{"formula": "Hg1 Mg1 Se2", "sg": "C2/m", "xc": "DFT (PBEsol)", "lowest optical phonon at the zone centre (negative if imaginary) [cm⁻¹]": -35.54}
{"formula": "Cu2HgTiTe4", "sg": "I-42m", "xc": "DFT-LDA", "lowest optical phonon at the zone centre (negative if imaginary) [cm⁻¹]": 36.01}
{"formula": "Br6 Pd1 Sr1", "sg": "R3̄", "xc": "DFT (PBEsol)", "lowest optical phonon at the zone centre (negative if imaginary) [cm⁻¹]": 47.96}
{"formula": "Ag1 Ga1 Pd1 Pt1", "sg": "P4mm", "xc": "PET-OMat-S (machine-learned potential)", "lowest optical phonon at the zone centre (negative if imaginary) [cm⁻¹]": 75.06}
{"formula": "Mg2Cd2S3Se", "sg": "P3m1", "xc": "PET-OMat-S (machine-learned potential)", "lowest optical phonon at the zone centre (negative if imaginary) [cm⁻¹]": 33.62, "mean lattice thermal conductivity at 300 K [W/(m K)]": 8.105, "lattice thermal conductivity across the c axis at 300 K [W/(m K)]": 9.526, "lattice thermal conductivity along the c axis at 300 K [W/(m K)]": 5.262, "mean lattice thermal conductivity at 300 K with a single isotope of each element [W/(m K)]": 8.398}
{"formula": "Ge1 P1 Pd2 Sr1", "sg": "I4mm", "xc": "MACE-MPA-0 (machine-learned potential)", "lowest optical phonon at the zone centre (negative if imaginary) [cm⁻¹]": 52.74}
{"formula": "Ba2Au4ZnGaIn2", "sg": "C222", "case": "-1% biaxial strain in the (001) plane", "xc": "MACE-MPA-0 (machine-learned potential)", "lowest optical phonon at the zone centre (negative if imaginary) [cm⁻¹]": 26.31}
{"formula": "Be1 Os1 Sn1", "sg": "I4mm", "xc": "PET-OMat-S (machine-learned potential)", "lowest optical phonon at the zone centre (negative if imaginary) [cm⁻¹]": 106.2}
{"formula": "Mo1 Nb7", "sg": "I4/mmm", "xc": "PET-MAD-S 1.6 (machine-learned potential)", "lowest optical phonon at the zone centre (negative if imaginary) [cm⁻¹]": 99.43}
{"formula": "B2 Ti2 V1", "sg": "P4/mbm", "xc": "HSE06 hybrid DFT", "lowest optical phonon at the zone centre (negative if imaginary) [cm⁻¹]": 209.2}
{"formula": "As1 O1 Se1", "sg": "I4/mmm", "xc": "DFT (PBEsol)", "lowest optical phonon at the zone centre (negative if imaginary) [cm⁻¹]": -202.6}
{"formula": "Co3 Cu1 Nb1 Ta1", "sg": "R3m", "case": "+3% biaxial strain in the (0001) plane, other dimensions held", "xc": "HSE06 hybrid DFT", "lowest optical phonon at the zone centre (negative if imaginary) [cm⁻¹]": -56.54}